Computed values

formula  space group  case  theory  result
LaAgHf2O6  Pmn21  neutral O interstitial, 40-atom cell  DFT (PBE)  theoretical largest gap near E_F 2.747 eV; theoretical energy gap between occupied and unoccupied states 2.747 eV
TaAsP  -  (100) film, about 12 Å thick (on the ordered crystal's own axes), with Bi for the outermost As  RPBE  work function 4.5 eV